{"compound": "johachidolite (AlCaB3O7)", "lab value": "refractive index 1.717 (johachidolite, at 589 nm, single value)", "method": "r²SCAN shifted to the HSE06 gap", "RI (long-wavelength limit)": 1.69, "ε_inf": 2.87, "n(589 nm)": 1.70, "double refraction at long wavelengths": 0.002, "Δn(589 nm)": 0.001, "V-number": 95}
{"compound": "Sr3V2O8", "space_group": "R-3m", "method": "r²SCAN shifted to the HSE06 gap", "RI (long-wavelength limit)": 1.95, "ε_inf": 3.80, "n(589 nm)": 1.99, "double refraction at long wavelengths": 0.026, "Δn(589 nm)": 0.027, "V-number": 32}
{"compound": "caesium pentaborate (CsB5O8)", "space_group": "P2_1/c, #14", "method": "r²SCAN shifted to the HSE06 gap", "RI (long-wavelength limit)": 1.56, "ε_inf": 2.42, "n(589 nm)": 1.57, "double refraction at long wavelengths": 0.064, "Δn(589 nm)": 0.066, "V-number": 80}
{"compound": "PaNaRbS3", "space_group": "P2_1/m, #11", "method": "r²SCAN+rVV10 shifted to the HSE06 gap", "RI (long-wavelength limit)": 2.12, "ε_inf": 4.49, "n(589 nm)": 2.23, "double refraction at long wavelengths": 0.136, "Δn(589 nm)": 0.302, "direct absorption edge (α = 1 μm⁻¹) [eV]": 2.01}
{"compound": "SrMnF6", "space_group": "R-3", "method": "r²SCAN+U shifted to the HSE06 gap", "RI (long-wavelength limit)": 1.55, "ε_inf": 2.42, "n(589 nm)": 1.57, "double refraction at long wavelengths": 0.008, "Δn(589 nm)": 0.009, "V-number": 41}
{"compound": "monoclinic rubidium dihydrogen orthophosphate", "space_group": "P2_1/c, #14", "lab value": "RbH2PO4 (I-42d): refractive index 1.5106 (at 300 nm, along c)", "method": "r²SCAN shifted to the HSE06 gap", "RI (long-wavelength limit)": 1.51, "ε_inf": 2.28, "n(589 nm)": 1.52, "double refraction at long wavelengths": 0.026, "Δn(589 nm)": 0.027, "V-number": 87}
{"compound": "HgK2Rb2As2", "space_group": "R-3m, #166", "method": "r²SCAN+rVV10 shifted to the HSE06 gap", "RI (long-wavelength limit)": 2.35, "ε_inf": 5.52, "n(589 nm)": 2.96, "double refraction at long wavelengths": 0.686, "Δn(589 nm)": 1.196, "direct absorption edge (α = 1 μm⁻¹) [eV]": 2.10}
{"compound": "RhPbRb2Cl8", "space_group": "P-1, #2", "method": "r²SCAN+rVV10 shifted to the HSE06 gap", "RI (long-wavelength limit)": 2.28, "ε_inf": 5.20, "n(589 nm)": 1.80, "double refraction at long wavelengths": 0.556, "Δn(589 nm)": 0.887, "direct absorption edge (α = 1 μm⁻¹) [eV]": 0.87}
{"compound": "In3Ru", "space_group": "P4_2/mnm, #136", "method": "r²SCAN shifted to the HSE06 gap", "RI (long-wavelength limit)": 4.37, "ε_inf": 19.1, "n(589 nm)": 4.78, "double refraction at long wavelengths": 0.022, "Δn(589 nm)": 1.223, "direct absorption edge (α = 1 μm⁻¹) [eV]": 1.14}
{"compound": "PdNiO3", "space_group": "R-3, #148", "method": "r²SCAN+U shifted to the HSE06 gap", "RI (long-wavelength limit)": 2.90, "ε_inf": 8.44, "n(589 nm)": 3.27, "double refraction at long wavelengths": 0.005, "Δn(589 nm)": 0.027, "V-number": 5.6}
{"compound": "Cs4SrF6", "space_group": "R-3c", "method": "r²SCAN shifted to the HSE06 gap", "RI (long-wavelength limit)": 1.50, "ε_inf": 2.25, "n(589 nm)": 1.51, "double refraction at long wavelengths": 0.003, "Δn(589 nm)": 0.003, "V-number": 79}
{"compound": "SrK2AsS4", "space_group": "P1, #1", "method": "r²SCAN+rVV10 shifted to the HSE06 gap", "RI (long-wavelength limit)": 2.07, "ε_inf": 4.30, "n(589 nm)": 2.19, "double refraction at long wavelengths": 0.132, "Δn(589 nm)": 0.182, "direct absorption edge (α = 1 μm⁻¹) [eV]": 2.70}
{"compound": "Co2AgF6", "space_group": "P-1, #2", "method": "r²SCAN+U shifted to the HSE06 gap", "RI (long-wavelength limit)": 2.67, "ε_inf": 7.13, "n(589 nm)": 1.54, "double refraction at long wavelengths": 1.758, "Δn(589 nm)": 1.633, "direct absorption edge (α = 1 μm⁻¹) [eV]": 0.84}
{"compound": "CaBiF5", "space_group": "P21/c", "method": "r²SCAN shifted to the HSE06 gap", "RI (long-wavelength limit)": 1.65, "ε_inf": 2.71, "n(589 nm)": 1.67, "double refraction at long wavelengths": 0.046, "Δn(589 nm)": 0.048, "V-number": 50}
{"compound": "Mo2SeS3", "space_group": "P-6m2, #187", "method": "r²SCAN+rVV10 shifted to the HSE06 gap", "RI (long-wavelength limit)": 3.53, "ε_inf": 12.5, "n(589 nm)": 4.45, "double refraction at long wavelengths": 0.799, "Δn(589 nm)": 1.665, "direct absorption edge (α = 1 μm⁻¹) [eV]": 1.92}
{"compound": "BiMgF5", "space_group": "C2/c", "method": "r²SCAN shifted to the HSE06 gap", "RI (long-wavelength limit)": 1.58, "ε_inf": 2.48, "n(589 nm)": 1.59, "double refraction at long wavelengths": 0.006, "Δn(589 nm)": 0.007, "V-number": 46}
{"compound": "CuMg(SeO3)2", "space_group": "C2/m", "method": "r²SCAN shifted to the HSE06 gap", "RI (long-wavelength limit)": 1.85, "ε_inf": 3.41, "n(589 nm)": 1.89, "double refraction at long wavelengths": 0.224, "Δn(589 nm)": 0.262, "V-number": 26}
{"compound": "MnCd2Rb3Br9", "space_group": "P-3m1, #164", "method": "r²SCAN+U+rVV10 shifted to the HSE06 gap", "RI (long-wavelength limit)": 1.89, "ε_inf": 3.56, "n(589 nm)": 1.95, "double refraction at long wavelengths": 0.001, "Δn(589 nm)": 0.002, "direct absorption edge (α = 1 μm⁻¹) [eV]": 3.07}
{"compound": "MnFr4Sb2Cl12", "space_group": "R-3m, #166", "method": "r²SCAN+U+rVV10 shifted to the HSE06 gap", "RI (long-wavelength limit)": 1.91, "ε_inf": 3.65, "n(589 nm)": 1.98, "double refraction at long wavelengths": 0.010, "Δn(589 nm)": 0.015, "V-number": 18}
{"compound": "Ga4GeSe7", "space_group": "Pc, #7", "method": "r²SCAN+rVV10 shifted to the HSE06 gap", "RI (long-wavelength limit)": 2.62, "ε_inf": 6.89, "n(589 nm)": 2.85, "double refraction at long wavelengths": 0.094, "Δn(589 nm)": 0.136, "direct absorption edge (α = 1 μm⁻¹) [eV]": 2.70}
{"compound": "TaTiCa2O6", "space_group": "C2/m, #12", "method": "r²SCAN+U shifted to the HSE06 gap", "RI (long-wavelength limit)": 2.16, "ε_inf": 4.65, "n(589 nm)": 2.31, "double refraction at long wavelengths": 0.116, "Δn(589 nm)": 0.242, "direct absorption edge (α = 1 μm⁻¹) [eV]": 2.42}
{"compound": "Sn3KBr7", "space_group": "C2/m, #12", "method": "r²SCAN+rVV10 shifted to the HSE06 gap", "RI (long-wavelength limit)": 2.36, "ε_inf": 5.58, "n(589 nm)": 2.58, "double refraction at long wavelengths": 0.217, "Δn(589 nm)": 0.351, "direct absorption edge (α = 1 μm⁻¹) [eV]": 2.75}
{"compound": "InBa2AsTe5", "space_group": "Cmc2_1, #36", "method": "r²SCAN+rVV10 shifted to the HSE06 gap", "RI (long-wavelength limit)": 3.20, "ε_inf": 10.3, "n(589 nm)": 4.46, "double refraction at long wavelengths": 0.560, "Δn(589 nm)": 1.855, "direct absorption edge (α = 1 μm⁻¹) [eV]": 1.68}
{"compound": "TiNa2KF6", "space_group": "P1, #1", "method": "r²SCAN+U shifted to the HSE06 gap", "RI (long-wavelength limit)": 1.40, "ε_inf": 1.96, "n(589 nm)": 1.41, "double refraction at long wavelengths": 0.013, "Δn(589 nm)": 0.014, "V-number": 77}